Relaxed structures from a DFT study of these cases:
- RuO4 adsorbed on a full inhibitor layer of butyl(dimethylamino)dimethylsilane (bound by SiMe2(nBu)(NMe2) → SiC8H20N* + ½ H2; 1.3 per nm²) on bare Cu(111)
- the reaction RuO4 → RuO3* + O* at a full inhibitor layer of butyl(dimethylamino)dimethylsilane (bound by SiMe2(nBu)(NMe2) → SiC8H20N* + ½ H2; 1.3 per nm²) on bare Cu(111)
- RuO4 adsorbed on a full inhibitor layer of butyl(dimethylamino)dimethylsilane (bound by SiMe2(nBu)(NMe2) → SiC8H20N* + ½ H2; 1.3 per nm²), less one molecule per cell, on bare Cu(111)
- the reaction RuO4 → RuO3* + O* at a full inhibitor layer of butyl(dimethylamino)dimethylsilane (bound by SiMe2(nBu)(NMe2) → SiC8H20N* + ½ H2; 1.3 per nm²), less one molecule per cell, on bare Cu(111)

They can include metastable forms and reference structures, such as a clean host or a free molecule. Learned potentials proposed many of the starting structures, and made any amorphous part.

A slab (C16Cu108H40N2O4RuSi2), relaxed in r2SCAN+rVV10 with the first 54 atoms held:
173
Lattice="13.0813 0 0 -6.5407 11.3288 0 0 0 25" pbc="T T F"
Cu 2.907 0 6
Cu 7.267 0 6
Cu 11.628 0 6
Cu 0.727 1.259 6
Cu 5.087 1.259 6
Cu 9.448 1.259 6
Cu -1.454 2.518 6
Cu 2.907 2.518 6
Cu 7.267 2.518 6
Cu 0.727 3.776 6
Cu 5.087 3.776 6
Cu 9.448 3.776 6
Cu -1.454 5.035 6
Cu 2.907 5.035 6
Cu 7.267 5.035 6
Cu -3.634 6.294 6
Cu 0.727 6.294 6
Cu 5.087 6.294 6
Cu -1.454 7.553 6
Cu 2.907 7.553 6
Cu 7.267 7.553 6
Cu -3.634 8.811 6
Cu 0.727 8.811 6
Cu 5.087 8.811 6
Cu -5.814 10.07 6
Cu -1.453 10.07 6
Cu 2.907 10.07 6
Cu 1.454 0 8.056
Cu 5.814 0 8.056
Cu 10.174 0 8.056
Cu -0.727 1.259 8.056
Cu 3.634 1.259 8.056
Cu 7.994 1.259 8.056
Cu 1.454 2.518 8.056
Cu 5.814 2.518 8.056
Cu 10.174 2.518 8.056
Cu -0.727 3.776 8.056
Cu 3.634 3.776 8.056
Cu 7.994 3.776 8.056
Cu -2.907 5.035 8.056
Cu 1.454 5.035 8.056
Cu 5.814 5.035 8.056
Cu -0.727 6.294 8.056
Cu 3.634 6.294 8.056
Cu 7.994 6.294 8.056
Cu -2.907 7.553 8.056
Cu 1.454 7.553 8.056
Cu 5.814 7.553 8.056
Cu -5.087 8.811 8.056
Cu -0.727 8.811 8.056
Cu 3.634 8.811 8.056
Cu -2.907 10.07 8.056
Cu 1.454 10.07 8.056
Cu 5.814 10.07 8.056
Cu 2.18 1.238 10.093
Cu 10.899 1.239 10.103
Cu -0.012 2.508 10.073
Cu 4.362 2.476 10.099
Cu 8.717 2.505 10.068
Cu -2.174 3.799 10.113
Cu 2.175 3.768 10.071
Cu 6.534 3.756 10.065
Cu -0.019 5.026 10.088
Cu 4.359 5.03 10.102
Cu 8.729 5.043 10.123
Cu -2.206 6.281 10.133
Cu 2.157 6.295 10.137
Cu 6.524 6.284 10.103
Cu -0.005 7.534 10.074
Cu 4.348 7.526 10.089
Cu 8.715 7.507 10.134
Cu -2.168 8.795 10.103
Cu 2.192 8.801 10.097
Cu 6.555 8.801 10.08
Cu -4.369 10.071 10.116
Cu -0.007 10.088 10.127
Cu 4.346 10.077 10.083
Cu -2.187 11.316 10.072
Cu 6.527 11.31 10.112
Cu 6.52 1.225 10.156
Cu 2.141 11.31 10.158
Cu 0.697 8.816 12.046
Cu 5.083 8.803 11.982
Cu 0.74 1.292 12.097
Cu 9.451 1.281 12.108
Cu -1.45 2.531 12.095
Cu 2.89 2.537 12.103
Cu 7.265 2.507 12.097
Cu 0.732 3.746 12.096
Cu 5.08 3.727 12.086
Cu 9.447 3.743 12.099
Cu 2.891 4.998 12.118
Cu 7.257 4.956 12.078
Cu -1.454 7.549 12.129
Cu 7.289 7.517 12.146
Cu -3.641 8.774 12.074
Cu -1.486 10.06 12.127
Cu 2.906 0.017 12.151
Cu 11.615 0.067 12.206
Cu 5.045 1.216 12.224
Cu -1.442 5.044 12.223
Cu 5.062 6.198 12.194
Cu 0.712 6.255 12.16
Cu 2.85 7.489 12.203
Cu -5.749 10.08 12.195
Cu 2.887 10.098 12.167
Cu 9.408 6.243 12.348
Cu 7.283 0.012 12.374
O 5.891 7.403 13.544
O 3.538 8.793 13.523
O 5.881 10.143 13.53
C 4.411 0.059 13.888
C -0.849 6.25 13.879
H -0.976 7.345 14.049
H -2.025 10.293 14.067
H 3.405 0.281 14.285
H 0.16 6.052 14.284
H 6.236 3.03 14.439
H 10.478 3.247 14.475
N 7.241 0.01 14.61
H 3.724 2.934 14.619
H -0.1 3.421 14.601
N 9.385 6.224 14.587
H 8.23 7.995 14.62
Ru 5.112 8.776 14.641
H 1.735 9.489 14.644
H 8.358 4.376 14.726
H 4.905 5.125 14.732
H 7.318 5.815 14.729
H -3.104 8.26 14.723
H -0.029 9.349 14.731
H 9.326 0.302 14.786
H 11.866 1.197 14.793
H 1.27 1.341 14.768
H 8.373 1.793 14.78
H 2.405 5.041 14.809
C -3.921 7.611 15.05
Si 5.655 0.707 15.116
C 8.397 0.762 15.138
C 8.265 5.4 15.089
Si -2.086 5.596 15.111
C 0.831 9.935 15.065
C 5.744 2.567 15.308
C -2.113 3.737 15.329
C -0.701 3.16 15.488
C 4.355 3.194 15.486
C -0.681 1.644 15.642
C 4.386 4.713 15.608
C 0.732 1.084 15.691
C 2.992 5.319 15.694
H 3.029 6.41 15.74
H -5.813 11.324 15.78
H -4.001 7.661 16.143
H 8.412 0.76 16.238
H 6.371 2.8 16.179
H 10.365 3.495 16.214
H 8.234 5.391 16.189
H 0.893 9.876 16.159
H -0.191 3.622 16.342
O 5.129 8.782 16.314
H 3.852 2.767 16.362
H 11.845 1.357 16.543
H 1.298 1.502 16.529
H 4.981 5.004 16.482
H 2.454 4.957 16.576
C 5.218 0.018 16.808
C -1.685 6.332 16.791
H -1.543 7.414 16.752
H -1.502 10.27 16.789
H 4.3 0.493 17.163
H -0.755 5.895 17.163
H 5.997 0.218 17.549
H -2.464 6.121 17.53

A slab (C16Cu108H40N2O4RuSi2), relaxed in r2SCAN+rVV10 with the first 54 atoms held:
173
Lattice="13.0813 0 0 -6.5407 11.3288 0 0 0 25" pbc="T T F"
Cu 2.907 0 6
Cu 7.267 0 6
Cu 11.628 0 6
Cu 0.727 1.259 6
Cu 5.087 1.259 6
Cu 9.448 1.259 6
Cu -1.454 2.518 6
Cu 2.907 2.518 6
Cu 7.267 2.518 6
Cu 0.727 3.776 6
Cu 5.087 3.776 6
Cu 9.448 3.776 6
Cu -1.454 5.035 6
Cu 2.907 5.035 6
Cu 7.267 5.035 6
Cu -3.634 6.294 6
Cu 0.727 6.294 6
Cu 5.087 6.294 6
Cu -1.454 7.553 6
Cu 2.907 7.553 6
Cu 7.267 7.553 6
Cu -3.634 8.811 6
Cu 0.727 8.811 6
Cu 5.087 8.811 6
Cu -5.814 10.07 6
Cu -1.453 10.07 6
Cu 2.907 10.07 6
Cu 1.454 0 8.056
Cu 5.814 0 8.056
Cu 10.174 0 8.056
Cu -0.727 1.259 8.056
Cu 3.634 1.259 8.056
Cu 7.994 1.259 8.056
Cu 1.454 2.518 8.056
Cu 5.814 2.518 8.056
Cu 10.174 2.518 8.056
Cu -0.727 3.776 8.056
Cu 3.634 3.776 8.056
Cu 7.994 3.776 8.056
Cu -2.907 5.035 8.056
Cu 1.454 5.035 8.056
Cu 5.814 5.035 8.056
Cu -0.727 6.294 8.056
Cu 3.634 6.294 8.056
Cu 7.994 6.294 8.056
Cu -2.907 7.553 8.056
Cu 1.454 7.553 8.056
Cu 5.814 7.553 8.056
Cu -5.087 8.811 8.056
Cu -0.727 8.811 8.056
Cu 3.634 8.811 8.056
Cu -2.907 10.07 8.056
Cu 1.454 10.07 8.056
Cu 5.814 10.07 8.056
Cu 2.18 1.238 10.093
Cu 10.899 1.239 10.103
Cu -0.012 2.508 10.073
Cu 4.361 2.476 10.1
Cu 8.716 2.505 10.068
Cu -2.174 3.799 10.113
Cu 2.176 3.768 10.071
Cu 6.534 3.756 10.065
Cu -0.019 5.026 10.088
Cu 4.359 5.03 10.102
Cu 8.729 5.044 10.123
Cu -2.206 6.281 10.133
Cu 2.157 6.295 10.137
Cu 6.524 6.285 10.103
Cu -0.005 7.534 10.074
Cu 4.348 7.526 10.089
Cu 8.715 7.507 10.135
Cu -2.169 8.795 10.103
Cu 2.191 8.801 10.097
Cu 6.556 8.801 10.079
Cu -4.369 10.072 10.117
Cu -0.007 10.088 10.127
Cu 4.346 10.077 10.082
Cu -2.187 11.316 10.072
Cu 6.527 11.31 10.112
Cu 6.52 1.225 10.157
Cu 2.141 11.31 10.158
Cu 0.696 8.815 12.046
Cu 5.084 8.803 11.981
Cu 0.74 1.292 12.097
Cu 9.45 1.281 12.108
Cu -1.45 2.531 12.095
Cu 2.889 2.537 12.104
Cu 7.265 2.507 12.097
Cu 0.732 3.746 12.097
Cu 5.079 3.728 12.087
Cu 9.446 3.743 12.099
Cu 2.892 4.998 12.119
Cu 7.257 4.956 12.078
Cu -1.454 7.549 12.129
Cu 7.288 7.518 12.148
Cu -3.641 8.775 12.075
Cu -1.487 10.06 12.127
Cu 2.906 0.017 12.152
Cu 11.613 0.068 12.204
Cu 5.045 1.216 12.224
Cu -1.442 5.044 12.224
Cu 5.061 6.199 12.195
Cu 0.712 6.255 12.16
Cu 2.85 7.49 12.203
Cu -5.75 10.08 12.196
Cu 2.886 10.098 12.166
Cu 9.408 6.243 12.348
Cu 7.283 0.011 12.374
O 5.888 7.406 13.544
O 3.534 8.795 13.527
O 5.876 10.143 13.527
C 4.41 0.061 13.89
C -0.849 6.247 13.88
H -0.977 7.343 14.05
H -2.03 10.295 14.069
H 3.406 0.288 14.288
H 0.159 6.05 14.285
H 6.242 3.027 14.436
H 10.478 3.248 14.466
N 7.241 0.005 14.61
H 3.729 2.934 14.625
H -0.097 3.424 14.621
N 9.386 6.226 14.588
H 8.239 8.003 14.619
Ru 5.109 8.778 14.642
H 1.725 9.477 14.639
H 8.352 4.382 14.726
H 4.909 5.124 14.725
H 7.317 5.824 14.731
H -3.094 8.259 14.727
H -0.04 9.347 14.73
H 9.328 0.287 14.786
H 11.868 1.201 14.765
H 1.274 1.343 14.797
H 8.38 1.782 14.783
H 2.41 5.045 14.823
Si 5.657 0.706 15.116
C 8.4 0.75 15.139
C 8.263 5.406 15.09
Si -2.087 5.594 15.112
C -3.916 7.614 15.051
C 0.824 9.928 15.062
C 5.751 2.566 15.307
C -2.12 3.734 15.326
C -0.711 3.154 15.496
C 4.364 3.195 15.488
C -0.696 1.635 15.632
C 4.397 4.715 15.607
C 0.715 1.071 15.702
C 3.005 5.321 15.703
H 3.044 6.413 15.75
H -5.835 11.31 15.772
H -3.998 7.664 16.144
H 8.416 0.745 16.239
H 6.382 2.799 16.176
H 10.349 3.491 16.205
H 8.233 5.396 16.19
H 0.888 9.868 16.156
O 5.108 8.792 16.314
H 3.863 2.771 16.368
H -0.212 3.603 16.364
H 11.81 1.337 16.516
H 5.001 5.007 16.474
H 1.261 1.471 16.562
H 2.474 4.96 16.589
C 5.22 0.02 16.809
C -1.684 6.325 16.793
H -1.542 7.408 16.757
H -1.507 10.273 16.792
H 4.305 0.501 17.166
H -0.753 5.888 17.162
H 6.002 0.216 17.549
H -2.461 6.112 17.534

A slab (C16Cu108H40N2O4RuSi2), relaxed in r2SCAN+rVV10 with the first 54 atoms held:
173
Lattice="13.0813 0 0 -6.5407 11.3288 0 0 0 25" pbc="T T F"
Cu 2.907 0 6
Cu 7.267 0 6
Cu 11.628 0 6
Cu 0.727 1.259 6
Cu 5.087 1.259 6
Cu 9.448 1.259 6
Cu -1.454 2.518 6
Cu 2.907 2.518 6
Cu 7.267 2.518 6
Cu 0.727 3.776 6
Cu 5.087 3.776 6
Cu 9.448 3.776 6
Cu -1.454 5.035 6
Cu 2.907 5.035 6
Cu 7.267 5.035 6
Cu -3.634 6.294 6
Cu 0.727 6.294 6
Cu 5.087 6.294 6
Cu -1.454 7.553 6
Cu 2.907 7.553 6
Cu 7.267 7.553 6
Cu -3.634 8.811 6
Cu 0.727 8.811 6
Cu 5.087 8.811 6
Cu -5.814 10.07 6
Cu -1.453 10.07 6
Cu 2.907 10.07 6
Cu 1.454 0 8.056
Cu 5.814 0 8.056
Cu 10.174 0 8.056
Cu -0.727 1.259 8.056
Cu 3.634 1.259 8.056
Cu 7.994 1.259 8.056
Cu 1.454 2.518 8.056
Cu 5.814 2.518 8.056
Cu 10.174 2.518 8.056
Cu -0.727 3.776 8.056
Cu 3.634 3.776 8.056
Cu 7.994 3.776 8.056
Cu -2.907 5.035 8.056
Cu 1.454 5.035 8.056
Cu 5.814 5.035 8.056
Cu -0.727 6.294 8.056
Cu 3.634 6.294 8.056
Cu 7.994 6.294 8.056
Cu -2.907 7.553 8.056
Cu 1.454 7.553 8.056
Cu 5.814 7.553 8.056
Cu -5.087 8.811 8.056
Cu -0.727 8.811 8.056
Cu 3.634 8.811 8.056
Cu -2.907 10.07 8.056
Cu 1.454 10.07 8.056
Cu 5.814 10.07 8.056
Cu 2.179 1.231 10.101
Cu 10.886 1.251 10.088
Cu -0.011 2.503 10.078
Cu 4.359 2.472 10.103
Cu 8.701 2.521 10.061
Cu -2.181 3.807 10.105
Cu 2.179 3.769 10.08
Cu 6.522 3.759 10.066
Cu -0.021 5.022 10.089
Cu 4.353 5.035 10.111
Cu 8.719 5.046 10.12
Cu -2.215 6.282 10.134
Cu 2.165 6.288 10.14
Cu 6.513 6.284 10.109
Cu -0.002 7.526 10.076
Cu 8.702 7.507 10.134
Cu 4.366 7.555 10.147
Cu -2.154 8.784 10.093
Cu 2.194 8.793 10.091
Cu 6.544 8.803 10.096
Cu -4.349 10.062 10.095
Cu -0.001 10.085 10.122
Cu 4.355 10.073 10.088
Cu -2.178 11.316 10.067
Cu 2.141 11.319 10.136
Cu 6.533 11.317 10.09
Cu 6.521 1.225 10.157
Cu 0.698 8.796 12.04
Cu 2.941 0.01 12.14
Cu 0.742 1.28 12.114
Cu 9.427 1.3 12.086
Cu 2.888 2.526 12.116
Cu 7.251 2.502 12.104
Cu -1.464 2.563 12.077
Cu 0.733 3.737 12.098
Cu 5.073 3.696 12.098
Cu 9.427 3.748 12.092
Cu 7.239 4.949 12.079
Cu -1.453 7.525 12.138
Cu -3.624 8.747 12.053
Cu 5.141 8.903 12.126
Cu -1.474 10.033 12.112
Cu 2.862 10.128 12.113
Cu 11.59 0.145 12.172
Cu 5.054 1.192 12.232
Cu -1.456 5.039 12.221
Cu 2.891 4.995 12.151
Cu 0.695 6.235 12.162
Cu 5.054 6.168 12.213
Cu 2.825 7.469 12.207
Cu 7.268 7.514 12.152
Cu -5.666 10.082 12.154
Cu 7.27 0.007 12.375
Cu 9.39 6.235 12.355
O 5.963 10.279 13.262
O 3.462 8.855 13.467
O 5.948 7.221 13.638
C -0.896 6.182 13.902
C -2.148 11.205 13.862
H -2.029 10.106 14.013
H -1.022 7.274 14.086
H 3.378 0.064 14.257
H 0.107 5.971 14.31
H 10.306 3.202 14.41
H 5.931 2.925 14.547
Ru 4.313 7.509 14.475
H 3.479 2.444 14.638
H -0.271 3.249 14.594
N 9.33 6.183 14.586
H 1.846 9.499 14.641
N 0.687 11.269 14.599
H 11.623 1.066 14.717
H 8.275 4.347 14.707
H 8.198 7.973 14.656
H -3.129 8.207 14.737
H 0.096 9.231 14.683
H 9.285 0.377 14.786
H 1.043 1.166 14.813
H 8.224 1.796 14.799
H 7.26 5.8 14.767
H 1.778 4.209 15.019
H 4.2 4.766 14.987
C 0.905 9.873 15.044
Si 5.603 0.513 15.122
C 8.325 0.765 15.141
C 8.206 5.364 15.095
Si -2.158 5.513 15.105
C -3.954 7.568 15.065
C 10.805 3.652 15.282
C 5.506 2.355 15.386
C -0.903 3.002 15.462
C 12.136 1.485 15.592
C 4.027 2.718 15.555
C 0.444 0.872 15.685
H -6.144 11.112 15.691
C 3.777 4.189 15.82
C 2.293 4.486 15.946
O 3.805 7.186 16.027
H 10.169 3.43 16.15
H 2.108 5.543 16.14
H 0.947 9.804 16.137
H 8.338 0.748 16.241
H 8.203 5.329 16.194
H -4.014 7.606 16.161
H 6.071 2.638 16.283
H -0.394 3.429 16.333
H 3.575 2.125 16.36
H 11.535 1.205 16.466
H 0.972 1.217 16.579
H 4.313 4.511 16.719
H -1.442 9.957 16.7
H 1.85 3.901 16.756
C -1.747 6.19 16.807
H -1.582 7.269 16.8
C -1.333 11.041 16.776
H 4.263 0.107 17.157
H -0.823 5.724 17.162
H -2.528 5.971 17.541
H -0.565 11.247 17.528

A slab (C16Cu108H40N2O4RuSi2, net moment 1.9 μB), relaxed in r2SCAN+rVV10 with the first 54 atoms held:
173
Lattice="13.0813 0 0 -6.5407 11.3288 0 0 0 25" pbc="T T F"
Cu 2.907 0 6
Cu 7.267 0 6
Cu 11.628 0 6
Cu 0.727 1.259 6
Cu 5.087 1.259 6
Cu 9.448 1.259 6
Cu -1.454 2.518 6
Cu 2.907 2.518 6
Cu 7.267 2.518 6
Cu 0.727 3.776 6
Cu 5.087 3.776 6
Cu 9.448 3.776 6
Cu -1.454 5.035 6
Cu 2.907 5.035 6
Cu 7.267 5.035 6
Cu -3.634 6.294 6
Cu 0.727 6.294 6
Cu 5.087 6.294 6
Cu -1.454 7.553 6
Cu 2.907 7.553 6
Cu 7.267 7.553 6
Cu -3.634 8.811 6
Cu 0.727 8.811 6
Cu 5.087 8.811 6
Cu -5.814 10.07 6
Cu -1.453 10.07 6
Cu 2.907 10.07 6
Cu 1.454 0 8.056
Cu 5.814 0 8.056
Cu 10.174 0 8.056
Cu -0.727 1.259 8.056
Cu 3.634 1.259 8.056
Cu 7.994 1.259 8.056
Cu 1.454 2.518 8.056
Cu 5.814 2.518 8.056
Cu 10.174 2.518 8.056
Cu -0.727 3.776 8.056
Cu 3.634 3.776 8.056
Cu 7.994 3.776 8.056
Cu -2.907 5.035 8.056
Cu 1.454 5.035 8.056
Cu 5.814 5.035 8.056
Cu -0.727 6.294 8.056
Cu 3.634 6.294 8.056
Cu 7.994 6.294 8.056
Cu -2.907 7.553 8.056
Cu 1.454 7.553 8.056
Cu 5.814 7.553 8.056
Cu -5.087 8.811 8.056
Cu -0.727 8.811 8.056
Cu 3.634 8.811 8.056
Cu -2.907 10.07 8.056
Cu 1.454 10.07 8.056
Cu 5.814 10.07 8.056
Cu 2.179 1.232 10.096
Cu 10.887 1.247 10.095
Cu -0.013 2.504 10.074
Cu 4.36 2.473 10.102
Cu 8.705 2.513 10.063
Cu -2.182 3.805 10.106
Cu 2.178 3.769 10.074
Cu 6.528 3.757 10.067
Cu -0.021 5.024 10.087
Cu 4.358 5.035 10.109
Cu 8.72 5.044 10.123
Cu -2.214 6.282 10.134
Cu 2.163 6.293 10.142
Cu 6.515 6.284 10.111
Cu -0.004 7.528 10.075
Cu 4.362 7.548 10.128
Cu 8.702 7.506 10.14
Cu -2.158 8.785 10.095
Cu 2.195 8.794 10.099
Cu 6.552 8.799 10.081
Cu -4.354 10.064 10.102
Cu -0.003 10.083 10.126
Cu 4.344 10.078 10.077
Cu -2.179 11.314 10.067
Cu 6.53 11.314 10.094
Cu 6.521 1.222 10.159
Cu 2.141 11.31 10.154
Cu 0.699 8.797 12.045
Cu 2.93 0.011 12.138
Cu 0.739 1.283 12.102
Cu 9.429 1.291 12.098
Cu 2.888 2.527 12.11
Cu 7.252 2.498 12.105
Cu -1.465 2.552 12.079
Cu 0.731 3.737 12.094
Cu 5.074 3.707 12.095
Cu 9.429 3.745 12.095
Cu 7.241 4.949 12.084
Cu 2.89 4.989 12.133
Cu -1.453 7.528 12.137
Cu -3.626 8.749 12.06
Cu 5.114 8.871 12.051
Cu -1.479 10.037 12.117
Cu 2.873 10.108 12.145
Cu 11.594 0.124 12.188
Cu 5.048 1.198 12.227
Cu -1.45 5.037 12.218
Cu 0.704 6.24 12.16
Cu 5.05 6.192 12.212
Cu 2.857 7.475 12.21
Cu 7.271 7.519 12.16
Cu -5.686 10.083 12.168
Cu 7.268 0.002 12.392
Cu 9.396 6.231 12.363
O 5.898 10.17 13.252
O 3.304 8.845 13.615
O 6.048 7.123 13.699
C -0.868 6.195 13.887
C -2.185 11.262 13.858
H -2.064 10.166 14.025
H -1.012 7.285 14.075
H 3.34 0.125 14.25
H 0.141 6.002 14.291
H 10.382 3.191 14.422
H 5.952 2.976 14.504
Ru 4.48 7.711 14.475
H 3.476 2.569 14.617
H -0.19 3.263 14.579
N 9.369 6.158 14.599
N 0.63 11.286 14.623
H 11.691 1.076 14.706
H 1.112 1.175 14.732
H 8.351 4.303 14.75
H 8.219 7.936 14.677
H -3.11 8.188 14.743
H -0.058 9.28 14.738
H 1.703 9.461 14.693
H 9.242 0.315 14.833
H 8.237 1.774 14.812
H 7.305 5.736 14.791
H 1.856 4.437 14.932
H 4.311 4.876 14.878
Si 5.558 0.584 15.121
C 8.261 5.324 15.121
Si -2.106 5.51 15.105
C -3.925 7.542 15.079
C 0.782 9.887 15.088
C 8.293 0.745 15.169
C 10.888 3.647 15.286
C 5.507 2.434 15.351
C 4.043 2.858 15.518
C -0.814 3.007 15.45
C 0.539 0.876 15.621
C -0.852 1.489 15.57
H -6.047 11.115 15.628
C 3.859 4.349 15.728
C 2.393 4.73 15.843
H 2.275 5.804 15.987
O 4.178 7.38 16.112
H 6.083 2.714 16.243
H 10.264 3.418 16.162
H 8.263 5.307 16.221
H -3.978 7.58 16.174
H 0.819 9.835 16.183
H 8.29 0.743 16.269
H 3.578 2.314 16.349
H -0.298 3.43 16.32
H 1.094 1.22 16.499
H 11.652 1.201 16.457
H 4.41 4.68 16.614
H 1.921 4.212 16.683
H -1.559 10.079 16.734
C -1.683 6.197 16.799
H -1.529 7.278 16.787
C -1.42 11.16 16.786
H 4.182 0.261 17.143
H -0.75 5.742 17.145
H 5.882 0.036 17.544
H -2.452 5.972 17.544

A slab (C8Cu108H20NO4RuSi), relaxed in r2SCAN+rVV10 with the first 54 atoms held:
143
Lattice="13.0813 0 0 -6.5407 11.3288 0 0 0 25" pbc="T T F"
Cu 2.907 0 6
Cu 7.267 0 6
Cu 11.628 0 6
Cu 0.727 1.259 6
Cu 5.087 1.259 6
Cu 9.448 1.259 6
Cu -1.454 2.518 6
Cu 2.907 2.518 6
Cu 7.267 2.518 6
Cu 0.727 3.776 6
Cu 5.087 3.776 6
Cu 9.448 3.776 6
Cu -1.454 5.035 6
Cu 2.907 5.035 6
Cu 7.267 5.035 6
Cu -3.634 6.294 6
Cu 0.727 6.294 6
Cu 5.087 6.294 6
Cu -1.454 7.553 6
Cu 2.907 7.553 6
Cu 7.267 7.553 6
Cu -3.634 8.811 6
Cu 0.727 8.811 6
Cu 5.087 8.811 6
Cu -5.814 10.07 6
Cu -1.453 10.07 6
Cu 2.907 10.07 6
Cu 1.454 0 8.056
Cu 5.814 0 8.056
Cu 10.174 0 8.056
Cu -0.727 1.259 8.056
Cu 3.634 1.259 8.056
Cu 7.994 1.259 8.056
Cu 1.454 2.518 8.056
Cu 5.814 2.518 8.056
Cu 10.174 2.518 8.056
Cu -0.727 3.776 8.056
Cu 3.634 3.776 8.056
Cu 7.994 3.776 8.056
Cu -2.907 5.035 8.056
Cu 1.454 5.035 8.056
Cu 5.814 5.035 8.056
Cu -0.727 6.294 8.056
Cu 3.634 6.294 8.056
Cu 7.994 6.294 8.056
Cu -2.907 7.553 8.056
Cu 1.454 7.553 8.056
Cu 5.814 7.553 8.056
Cu -5.087 8.811 8.056
Cu -0.727 8.811 8.056
Cu 3.634 8.811 8.056
Cu -2.907 10.07 8.056
Cu 1.454 10.07 8.056
Cu 5.814 10.07 8.056
Cu 2.176 1.241 10.089
Cu 10.894 1.244 10.11
Cu 6.529 1.25 10.087
Cu -0.01 2.504 10.082
Cu 4.35 2.499 10.086
Cu 8.714 2.509 10.078
Cu -2.176 3.801 10.116
Cu 2.175 3.763 10.082
Cu 6.532 3.76 10.08
Cu -0.017 5.022 10.092
Cu 4.362 5.027 10.114
Cu 8.728 5.049 10.129
Cu -2.204 6.285 10.14
Cu 2.157 6.288 10.143
Cu 6.526 6.287 10.108
Cu -0.003 7.532 10.086
Cu 4.345 7.52 10.089
Cu -2.174 8.786 10.104
Cu 2.191 8.796 10.114
Cu 6.553 8.8 10.082
Cu -4.376 10.061 10.107
Cu -0.006 10.064 10.081
Cu 4.34 10.077 10.088
Cu -2.182 11.318 10.08
Cu 2.17 11.306 10.121
Cu 6.526 11.312 10.117
Cu 8.721 7.515 10.157
Cu 5.066 8.805 11.974
Cu 2.926 0.003 12.123
Cu 7.232 0.004 12.133
Cu 5.079 1.242 12.134
Cu 0.752 1.283 12.11
Cu 9.419 1.264 12.129
Cu -1.456 2.528 12.096
Cu 2.914 2.498 12.134
Cu 7.255 2.487 12.125
Cu 0.739 3.737 12.103
Cu 5.075 3.724 12.124
Cu 9.443 3.736 12.104
Cu 7.254 4.948 12.088
Cu 2.893 4.984 12.13
Cu -1.453 7.557 12.147
Cu -3.613 8.815 12.108
Cu 0.683 8.834 12.074
Cu -1.464 10.076 12.124
Cu 11.602 0.071 12.203
Cu -1.446 5.045 12.221
Cu 5.059 6.197 12.208
Cu 0.709 6.254 12.17
Cu 2.842 7.486 12.212
Cu 7.289 7.529 12.153
Cu -5.742 10.082 12.195
Cu 2.842 10.115 12.219
Cu 9.403 6.25 12.356
O 5.88 7.412 13.538
O 3.517 8.793 13.526
O 5.865 10.134 13.499
C -0.852 6.241 13.878
H -0.941 7.336 14.073
H 0.148 6.002 14.282
H 10.389 3.249 14.447
H -0.181 3.342 14.55
N 9.37 6.241 14.552
H 8.238 8.029 14.599
Ru 5.092 8.786 14.628
H 1.125 1.186 14.745
H 8.315 4.404 14.715
H 7.296 5.86 14.712
H -3.092 8.275 14.692
H 11.706 1.156 14.791
C -3.914 7.633 15.019
C 8.239 5.433 15.066
Si -2.113 5.589 15.095
C 10.903 3.73 15.292
C -0.784 3.112 15.445
C -0.813 1.599 15.625
C 0.579 0.99 15.677
H -6.003 11.236 15.81
H -3.988 7.678 16.112
H 10.3 3.503 16.181
H 8.219 5.436 16.165
H -0.251 3.569 16.289
O 5.117 8.797 16.294
H 1.169 1.415 16.494
H 11.711 1.35 16.535
C -1.728 6.302 16.784
H -1.56 7.38 16.762
H -0.817 5.839 17.171
H -2.526 6.097 17.503
